First-principles data

HSE06 hybrid DFT predicts that the (010) surface of CsTl [Fddd] (ending in CsTl over Cs4Tl4, from the bulk band edges) has an ionisation energy of 2.1 eV.
HSE06 hybrid DFT gives alpha-ZnP2(101) surface (terminated by Zn (out of ZnP), with P (out of ZnP) and P beneath, from the bulk band edges) an ionisation energy of 5.6 eV.
r2SCAN meta-GGA predicts that the (111) surface of YCuO3 [Pbcm] (ending in O over CuO2, from the bulk band edges) has an ionisation energy of 6.5 eV.
r2SCAN meta-GGA predicts that the (1-13) surface of Li4TeO5 [P-1] (ending in Li4TeO5 over Li4TeO5, from the bulk band edges) has an ionisation energy of 6.6 eV.